At the DFT (r2SCAN) level, an O vacancy plus added NH near the interface between amorphous SiO₂ and the amorphous InGaZnO₄ beneath it (2.2 Å into the a-InGaZnO₄ from interface 1) (remark: one site in one model; a metastable level in HSE06; the glass itself may hold the carrier; includes a wider rearrangement of the stack; the same calculation in HSE06 missed its lab check) shows a +2/+1 trap level above the valence band edge of amorphous InGaZnO₄ of 0.79 eV.